Calculated properties

r²SCAN gives ClLuMoO4 in #2 an electronic dielectric permittivity εel (r2SCAN meta-GGA) of 3.61. r²SCAN predicts that CsO2Sb in #15 has an electronic dielectric permittivity εel (r2SCAN meta-GGA) of 3.49. r²SCAN predicts that rhombohedral IKO3 in #160 has an electronic dielectric permittivity εel (r2SCAN meta-GGA) of 3.39. r²SCAN predicts that BFO in #31 has an electronic dielectric permittivity εel (r2SCAN meta-GGA) of 2.30. r²SCAN predicts that AsB in #160 has an electronic dielectric permittivity εel (r2SCAN meta-GGA) of 9.25. r²SCAN predicts that Be2N2Sr in #140 has an electronic dielectric permittivity εel (r2SCAN meta-GGA) of 4.66. r²SCAN gives Ga2I2O5Sr3 in #139 an electronic dielectric permittivity εel (r2SCAN meta-GGA) of 4.13. r²SCAN gives InO4Sb in #14 an electronic dielectric permittivity εel (r2SCAN meta-GGA) of 4.14. r²SCAN gives spinel CdAl2O4 in Fd-3m an electronic dielectric permittivity εel (r2SCAN meta-GGA) of 3.44. r²SCAN predicts that BaBr2·2H2O in #15 has an electronic dielectric permittivity εel (r2SCAN meta-GGA) of 3.01. r²SCAN gives BiSbBr6 in R3 an electronic dielectric permittivity εel (r2SCAN meta-GGA) of 4.90. r²SCAN predicts that As2O3 in #220 has an electronic dielectric permittivity εel (r2SCAN meta-GGA) of 3.73. r²SCAN predicts that ZnBeS2 in I-42d has an electronic dielectric permittivity εel (r2SCAN meta-GGA) of 5.23. r²SCAN predicts that CsKI2 in Fm-3m has an electronic dielectric permittivity εel (r2SCAN meta-GGA) of 3.16. r²SCAN predicts that Cs2LiScBr6 in R-3m has an electronic dielectric permittivity εel (r2SCAN meta-GGA) of 3.33. r²SCAN gives NaVO2(OH)2 in Fdd2 an electronic dielectric permittivity εel (r2SCAN meta-GGA) of 2.76. r²SCAN predicts that ScF3 in Pm-3m has an electronic dielectric permittivity εel (r2SCAN meta-GGA) of 2.12. r²SCAN gives ordered LiBr0.25Cl0.75 in #215 an electronic dielectric permittivity εel (r2SCAN meta-GGA) of 2.47. r²SCAN predicts that AlO4V in #2 has an electronic dielectric permittivity εel (r2SCAN meta-GGA) of 3.61. r²SCAN predicts that HILi2O in #62 has an electronic dielectric permittivity εel (r2SCAN meta-GGA) of 2.68. r²SCAN predicts that Cs2O4W in #62 has an electronic dielectric permittivity εel (r2SCAN meta-GGA) of 2.66. r²SCAN gives MgO9P3Tl in #188 an electronic dielectric permittivity εel (r2SCAN meta-GGA) of 2.70. r²SCAN gives tetragonal AlH4Na an electronic dielectric permittivity εel (r2SCAN meta-GGA) of 3.04. r²SCAN gives kyawthuite (BiSbO4) in C2/c an electronic dielectric permittivity εel (r2SCAN meta-GGA) of 4.95. In the lab, Ta2O5 (phase not stated) shows an electronic permittivity of 4.8. r²SCAN predicts that B-Ta2O5 in C2/c has an electronic dielectric permittivity εel (r2SCAN meta-GGA) of 5.14. r²SCAN predicts that Cs2F6Pd in #225 has an electronic dielectric permittivity εel (r2SCAN meta-GGA) of 2.28. r²SCAN gives Mg2Al2O5 in P-3m1 an electronic dielectric permittivity εel (r2SCAN meta-GGA) of 2.94. r²SCAN predicts that cubic spinel Al2S4Zn has an electronic dielectric permittivity εel (r2SCAN meta-GGA) of 5.81. r²SCAN predicts that Br3O3ScY2 in #12 has an electronic dielectric permittivity εel (r2SCAN meta-GGA) of 3.89. r²SCAN gives LiMoNaO4 in #62 an electronic dielectric permittivity εel (r2SCAN meta-GGA) of 2.76. r²SCAN gives AlClO in #59 an electronic dielectric permittivity εel (r2SCAN meta-GGA) of 2.93. r²SCAN predicts that Cs2Mg2O12S3 in #198 has an electronic dielectric permittivity εel (r2SCAN meta-GGA) of 2.55.